C20H10N2 (P-1), at 4 GPa | r²SCAN+D3(BJ) | electron effective mass: 2.02 m_e